- TiCoSi in P31m, neutral Co-on-Ti antisite, 27-atom cell: PBEsol average outward displacement of the defect's nearest neighbors -0.036 Å, maximum host-atom displacement 0.134 Å
- ScYN2 (110) surface in P4/mmm, tetragonal, 11.7 Å film: PBEsol surface energy per unit area 1.04 J/m2
- BeZnS2 in R3m, (11-20) surface, 9.0 Å film: HSE06 ionization potential 6.87 eV
- PtGa (001) surface in P213, cubic, 7.5 Å film: vdW-DF work function φ 4.64 eV
- Pt3Se4Te2 in C2/m, (100) surface, 6.7 Å film: PBEsol (remark: doubtful: it includes the strain energy of another functional's geometry) surface energy per unit area 0.69 J/m2
- Mg6CdZnO8 in P4/mmm, tetragonal, substitutional N impurity at the O site (next to 6 Mg), 1 in 16: PBE+D3(BJ) (remark: doubtful: it includes the strain energy of another functional's geometry) substitution energy 5.19 eV
- BaPtSi3 in I4mm, tetragonal, substitutional Sr impurity at the Ba site, 1 in 5: LDA (remark: doubtful: it includes the strain energy of another functional's geometry) substitution energy -0.13 eV
- AlVO4 in I-4m2, (100) surface, 7.4 Å film: LDA conduction band minimum below the vacuum level 7.04 eV
- Li4NH (001) surface in I41/a, tetragonal, 4.9 Å film: HSE06@PBE calculated lowest direct band-gap energy E_dir 2.089 eV
- Si2CO6 in C2, monoclinic, substitutional Sb impurity at the Si site, 25% Sb: r2SCAN total spin magnetic moment of the cell 1 μ_B, highest spin magnetic moment among all atomic sites 0.175 μ_B
- zinc-blende GaN (110) surface in F-43m, cubic, 4.8 Å film: vdW-DF ionization potential 5.60 eV; vs measured: GaN (P63mc): ionisation energy 7.5 eV (p-type; sum of electron affinity and band gap)
- IrPd3 in P21/m, (010) surface, 7.7 Å film: PW91 (remark: doubtful: it includes the strain energy of another functional's geometry) surface energy per unit area 1.75 J/m2